Calculated properties

crystal  space group  system  functional  remark  result
wurtzite Al0.75Sc0.25N with O on 6.25% of the anion sites and compensating vacancies on 2.08% of the cation sites  -  (0001) film at +1% biaxial strain, one quasi-random Al35Sc12N45O3 cell, lowest unconstrained path found for polarization reversal in 48 formula units  GGA-PBEsol  not checked against measurements  ferroelectric switching barrier 60.4 meV per formula unit
β-Si₃N₄(0001) with NH₂ and NH coverages of 6.0 and 6.0 nm⁻²  -  band of the wag of NH2 bonded to Hf (mixed with the torsion of NH2 bonded to Hf; the higher in wavenumber of 2 such; one mode per cell) at the reacting site after the step N-Hf(NH2)(NMe2)2* + NH3 → N-Hf(NH2)2(NMe2)* + HNMe2 (earlier: Hf(NMe2)4 binds at N-H and loses NMe2 as HNMe2, then NH3 replaces the grafted group's NMe2 with NH2, releasing HNMe2), 1.5 nm² cell  r2SCAN+rVV10  such values missed their lab check in r2SCAN+rVV10; the product may have lower forms  band position (harmonic approximation) 414 cm^-1; harmonic wavenumber after deuteration (H → D) 330 cm^-1
fourth transition state in the aqueous cleavage of the Si-O bond of SiF3-OSn(OH)3 (a cluster model of a silicate of Sn) by OH⁻  -  3 further explicit waters, etchant at 1 mol/L, associative path; at this point: H transfer  ωB97M-V/SMD//B3LYP-D4  -  Si–O(leaving group) Wiberg bond index 0.45; q_IAO(central Si) 1.95 e; IAO partial charge of the leaving oxygen atom -0.84 e
quartz (SiO₂)  P3₂21  Li-Zr pair (Liᵢ–Zr_Si), net spin 1 μB at charge 0 and 0 μB at charge -1  r²SCAN  one vibration describes it poorly; such barriers missed their lab check, and real ones can be far lower  classical hole trapping barrier from configuration-coordinate potential energy curves, defect charge -1 before capture 2.37 eV
diffusion of the pair of substitutional Mg and a vacancy on Al sites along the Σ5 (310)[001] symmetric tilt grain boundary in L12 Al3Sc  -  -  RPBE  not checked against measurements  migration barrier E_m, [001] direction 1.19 eV; migration barrier E_m, [13̄0] direction 2.05 eV; minimum migration barrier over directions, relative to the bulk value 0.24 eV; migration barrier in the easiest direction minus the bulk's, plus the segregation energy -0.94 eV
amorphous In-Ga oxide (In:Ga = 1:5)  -  O atom (neighbours Ga at 1.82 Å (which has 4 O), Ga at 1.88 Å (4 O), Ga at 2.04 Å (4 O); 2.3 Å from the defect) at an O vacancy (charge 0; the missing O was bonded to 3 Ga; nearest metals Ga at 1.5 Å, Ga at 1.6 Å, Ga at 2.2 Å, Ga at 3.5 Å and Ga at 3.9 Å)  LAK with a full core hole on r2SCAN geometries  such values missed their lab check; a learned potential made the glass  defect-induced shift of the same atom's O K-edge onset -0.31 eV; change in oxygen K-edge X-ray absorption centroid energy from that of the same atom without the defect -0.35 eV
tetragonal Pt₂Si  I4/mmm  free-standing (112) nanofilm (thickness 0.41 nm), 2 atomic layers, 300 K, current along [11-1]  PBEsol on rescaled r2SCAN geometries  not checked against measurements  ballistic Landauer conductance per width 5.93 G₀/nm; ballistic conductance per unit area 1.13 ×10¹⁵ S/m²; area-normalized ballistic conductance relative to bulk 1.39; conductivity relative to bulk at the same constant relaxation time 0.989
GaAl7N8  Cm  P on Ga's site, an ordered alloy  r²SCAN  -  Bader charge on P for defect charge state q = -2 0.44 e
YAG (Y3Al5O12)  Ia-3d  Rh on Y's site  DD-RSH-CAM  less sure for a partly filled d or f shell; the host's gap may be too wide  trap level E_t − E_v (−1/−2) 6.24 eV; trap depth E_c − E_t (−1/−2) 1.84 eV
HfZrO₄  Pc  vacancy-vacancy pair (V_O–V_O), on the O site with 2 Hf + 1 Zr neighbours at a mean 2.11 Å and the O site with 2 Hf + 2 Zr neighbours at a mean 2.19 Å, net spin 0 μB at charge +2 and 1 μB at charge +1  HISS  a lower electronic state was found; the host also self-traps holes; such barriers missed their lab check, and real ones can be far lower  Marcus hole-capture barrier, q = +1 1.96 eV
aqueous HO₂⁻ oxidation of Si–H in SiH₂(NH₂)-H, a hydrogen-rich nitride or polysilazane cluster model  -  3 further explicit waters, etchant at 1 mol/L, multistep oxidation  LC-ωPBE-D3(BJ)/SMD//B3LYP-D4  this method missed its lab check; no saddle was found, so a constrained structure stands in for it  Gibbs energy of activation Δ‡G for TS1 measured from the isolated reactants (formation of the Si-O bond, 25 °C) 27.2 kJ mol⁻¹
free-standing single-layer hexagonal BN  -  one impact of a neutral 5 eV Cl atom, incident along the normal, on a line that passes 0.71 Å from B at the top and 0.73 Å from N at the top, slab at 0 K  r2SCAN molecular dynamics  one trajectory, not a mean  maximum depth d_max of Cl below the topmost host atom (negative above it) -1.44 Å; distance of closest approach between the projectile and any B atom 1.66 Å; distance of closest approach between the projectile and any N atom 1.90 Å; peak recoil kinetic energy of any single B atom in the slab 0.62 eV; peak recoil kinetic energy of any single N atom in the slab 1.59 eV
O_i point defect near the interface of a-ZrO₂ on a-SiO₂  -  0.4 Å into the amorphous ZrO2 from interface 1, bonded to 1 O + 1 Zr at charge +2, bonded to 1 Si + 1 Zr at charge -2  HISS  one site in one model; the glass itself may hold the carrier; includes a wider rearrangement of the stack; not converged with the cell's size; the same calculation in HSE06 missed its lab check  (+2/+1) charge transition level above the a-ZrO₂ VBM 0.97 eV
m-ZrO₂  -  O-Ge pair (Oᵢ–Ge_Zr), charge +1, spin 1/2, about C1 symmetry, nucleus: O with 1 O at 1.32 Å, 1 Ge at 1.97 Å and 2 Zr at 2.56 to 2.83 Å, part of the defect, 1.32 Å from the atom with the most spin  r2SCAN on HSE06 geometries  in a test radical the isotropic part was over 25% off the all-electron value  ¹⁷O isotropic hyperfine coupling constant -58.4 MHz; ¹⁷O anisotropic hfi parameter (A∥ − a)/2 -77.3 MHz
cubic Al  Fm3̄m  randomly distributed substitutional Cu on Al sites, 5.8 per 100 lattice sites  LDA on PBEsol geometries  -  N(E_F) 0.37 states/(eV atom)
clean Si(100)-p(2×2) with buckled dimers  -  Cl atom (in Cl3W; bonded to W) of reacted WCl5 (split into Cl3W (on Si) and 2 × Cl (on Si)), coverage 0.85 per nm²  r2SCAN ΔSCF on r2SCAN+rVV10 geometries  not checked against measurements; other products may be lower  initial-state term of ΔE_B(Cl 2p3/2) relative to Cl attached to H in HCl gas 0.19 eV
cubic Y₂O₃  -  Ge-Ca pair (Ge_Y–Ca_Y), charge +1, spin 1/2, on the Y site with 6 O at a mean 2.28 Å and the Y site with 6 O at a mean 2.28 Å, about C1 symmetry  r2SCAN on HSE06 geometries  -  total net spin on calcium atoms 0.00 electrons; total net spin on germanium atoms 0.00 electrons; total net spin on oxygen atoms 1.03 electrons; total net spin on yttrium atoms -0.02 electrons
4H-SiC  -  Mg-Ge pair (Mg_Si–Ge_Si), on the hexagonal site of Si and the quasi-cubic site of Si, net spin 2 μB at charge 0 and 1 μB at charge -1  DD-r2SCAN  the pair isn't bound at some charges; such values missed their lab check  Franck–Condon energy E_FC in final charge state 0, from the ground-state geometry of initial charge state -1 0.31 eV; Huang–Rhys factor in charge state 0, starting from the geometry of charge state -1 4.4; ħω_eff, charge state q = 0, along the 0/-1 configuration coordinate 61 meV; Franck–Condon energy E_FC in final charge state -1, from the ground-state geometry of initial charge state 0 0.36 eV; Huang–Rhys factor in charge state -1, starting from the geometry of charge state 0 4.7; ħω_eff, charge state q = -1, along the 0/-1 configuration coordinate 67 meV
reaction Mo((CH₃)₃CN)2Cl₂* → Mo((CH₃)₃CN)2Cl* + Cl* on Mo(110) precovered with 11.4 Si per nm²  -  1.75 nm² cell  rev-vdW-DF2  this method missed its lab check on clean surfaces' barriers; the surface itself rearranges  energy of the activated complex relative to the reactant in the gas phase -2.23 eV
rhombohedral LaAlO₃  R3̄c  Co substituting for Al (Co_Al), with the pure elements as reservoirs  rev-vdW-DF2 with HSE06 band edges  not checked against measurements  defect formation energy at mid-gap 5.33 eV; stable charge state q at midgap E_F 0.00 e
hydroxylated monoclinic HfO2(001), with 7.6 bridging OH per nm²  -  C atom (bonded to 2 H, C and S) of intact adsorbed EtSH, coverage 0.95 per nm²  PBEsol ΔSCF on r2SCAN+rVV10 geometries  not checked against measurements  C 1s BE shift from C bonded to 2 H, C and S in gaseous EtSH -0.74 eV
gas-phase dissociative electron attachment e⁻ + Si(GeH3)(NMe2)3 → Si(GeH3)(NMe2)2 + NMe2⁻  -  -  ωB97M-V//ωB97X-D3(BJ)  not checked against measurements  thermodynamic energy threshold E_thr at 0 K 3.58 eV
Pmc21 MgZnO₂ doped with 1.3×10^21 cm^-3 In on Zn sites (6.25% substitution)  -  ordered alloy, periodic array of neutral dopants, at the undoped r2SCAN lattice, no spin-orbit coupling  r²SCAN  the same calculation in HSE06 missed its lab check  rigid-band optical effective mass of the undoped host along the a axis at the same electron density 0.496 m_0; m_opt,b of the pristine host under rigid-band electron doping to the same carrier concentration 0.516 m_0; c-axis optical effective mass of the undoped host at the same electron density in the rigid-band approximation 0.505 m_0
Al₂O₃ (amorphous) on In₂O₃(001) (bixbyite)  -  O atom (bonded to 1 Mg at 2.10 Å and 3 In at 2.10 to 2.23 Å; bonded to the added Mg; 2.4 Å into the bixbyite In2O3 from the interface) at Mg on In's site with added H (charge 0; 3.8 Å into the bixbyite In2O3 from the interface) in a stack  HSE06 ΔSCF  atoms' shifts narrowly missed their lab check; one small model of the interface  core-level O 1s binding-energy shift (relative to the mean line inside the bixbyite In2O3 without the defect) -0.28 eV
gaseous MoCl3F  -  -  PW6B95-D3(BJ)//ωB97X-D3(BJ)  the singlet is spin-contaminated, so the true gap may be twice this  singlet energy relative to the triplet 33.1 kJ mol⁻¹
amorphous InGaZnO4  -  In atom (bonded to 4 O and 1 H; to 6 O without the defect; 1.91 Å from the defect) at an O vacancy with one H 4.0 Å away (charge -1; as H on metal; the missing O was bonded to 1 In, 1 Ga and 1 Zn; the metals nearest to the vacant site are Ga at 1.4 Å, In at 1.7 Å, Zn at 2.2 Å, Zn at 3.3 Å and In at 3.5 Å)  r²SCAN  such values missed their lab check, which had only other elements; a learned potential made the glass; metals trap two of the electrons, and in HSE06 such forms are almost never as stable as charge +1  ¹¹⁵In C_Q 120 MHz; quadrupole asymmetry parameter η 0.53
SiH4 adsorbed on Ni/Si-terminated NiSi(111) precovered with 1.9 (EtCp) per nm²  -  1.54 nm² cell  rev-vdW-DF2  this method missed its lab check on clean surfaces; an adsorbed state may be short-lived  E_ad (negative = bound) -0.30 eV
alpha-SnO  -  interstitial As atom (Asᵢ)  DD-RSH-CAM  an unsure finite-size correction; a lower state may be missing; the host's gap may be too wide; this method missed its lab check  trap level E_t − E_v (0/−1) 0.21 eV
thermal ALD of Ru on Ru(101̄5) using Ru(cymene)(chd) followed by O₃ and then H₂  -  doses: 10 Pa for 2 s then 100 Pa for 10 s then 100 Pa for 10 s, with 5 s purges, chd: 1,3-cyclohexadiene, cymene: p-cymene  a mean-field microkinetic model on r2SCAN+rVV10//rev-vdW-DF2 (worse than guessing on published processes)  this model missed its lab check; every site acts as a step edge in the model; the precursor already loosens a ligand as it lands; the model has no sink for the precursor's carbon, so any that stays limits growth; no sign that the precursor is stable; the window has gaps  top of the ALD temperature window over a 50 to 400 °C sweep 400 °C
otherwise H-covered C(001)-2×1 (diamond)  -  reaction H(g) + NH2* → NH* + H2(g) (abstraction by a radical) at a surface C atom, a neighbouring C bears H, 1.01 nm² cell  r2SCAN+rVV10  -  Bader charge of the reacting N atom at the transition state -0.91 e
tetragonal SrTiO₃  I4/mcm  Mn substituting for Ti (Mn_Ti), charge 0, spin 3/2, about C1 symmetry, nucleus: Sr with 12 O at 2.67 to 2.88 Å, 3.34 Å from the atom with the most spin, mean of 6 alike  DD-PBE0 on HSE06 geometries  some of the distortion may be the host's own; its structure isn't quite that of the measured centre  ⁸⁷Sr QCC (eQV_zz/h) 2.53 MHz; integrated spin magnetization in the atom's Voronoi volume 0.002 electrons
an N vacancy with added F near the interface of Si3N4 on Si(001)  -  0.3 Å into the amorphous Si3N4 from interface 1  r²SCAN  one site in one model; the defect moves or rebonds away from this site; includes a wider rearrangement of the stack; its depth differs with its charge; not checked against measurements  energy of the passivation reaction with respect to free F₂ molecules, for a Fermi level at the center of the Si bandgap (negative values exothermic) -6.00 eV; passivation reaction energy ΔE_r (products minus reactants, HF source, 1/2 H₂ by-product, E_F at mid-gap of Si) -3.19 eV